Calculated properties

compound	symmetry	theory	bulk modulus [GPa]
orthorhombic C₂GaHf₄	Cmcm, orthorhombic	r²SCAN	175
trigonal Ir₂MoTi₃	P-3m1, trigonal	r²SCAN	233
orthorhombic BaS₄Sm₂	Pnma, orthorhombic	r²SCAN+rVV10	55
monoclinic Fe₁₅P₆₄Ru	C2, monoclinic	r²SCAN	147
tetragonal Ag₂GeMgSe₄	I-4, tetragonal	r²SCAN	51
monoclinic AgInSe₃Zn	Cm, monoclinic	r²SCAN+rVV10	58
Li5Fe3Ti2O10	P-1	r²SCAN+U	118
orthorhombic AlLaS₃	Pnma, orthorhombic	r²SCAN+rVV10	90
C14 TiZn₂	P6₃/mmc, hexagonal	r²SCAN	118
Sc4S3	Cmmm	r²SCAN	93
Cu6InGe	Pmm2	PBEsol	139
BaTa2O6	P-31m	r²SCAN	97
orthorhombic GaP₃Sr₃	Cmce, orthorhombic	r²SCAN+rVV10	53
monoclinic Ga₂Te₅	C2/m, monoclinic	r²SCAN+rVV10	21
cubic CaIr₄Y	F-43m, cubic	r²SCAN+rVV10	205
tetragonal MgO₆Sb₂	P4₂/mnm, tetragonal	r²SCAN+U+rVV10	192
orthorhombic Cs₂MgTe₂	Ibam, orthorhombic	r²SCAN	15
ilmenite O₃SnZn	-	r²SCAN+rVV10	176
monoclinic Mg₆Pt₅Zn	P2/m, monoclinic	r²SCAN	115
monoclinic CuNbTe₂	P2₁/m, monoclinic	r²SCAN+rVV10	76
MnSb2O4	P42/mbc	r²SCAN+U	47
orthorhombic HfO₃₂Sn₁₆Ti₇	I222, orthorhombic	r²SCAN	72
rhombohedral Ce₃NpO₈	R-3m, rhombohedral	PBEsol	197
tetragonal TeZr₃	I-4, tetragonal	r²SCAN+rVV10	114